Calculated properties

crystal	symmetry	system	functional	calculated smallest direct gap [eV]
Ga₆PAs₅	C222, No. 21	lattice fixed to that of Al₆PAs₅	HSE06	1.525
AgIn₂AsSe₂	I-4m2, No. 119	lattice fixed to that of AgIn₂PSe₂	HSE12s	0.758
ScAl3N4	Amm2	-2.4% uniaxial strain along [010]	DD-r2SCANH	5.006
Ruddlesden-Popper Ba2SnO4	I4/mmm	+0.5% uniaxial strain along [001]	DD-RSH-CAM	5.918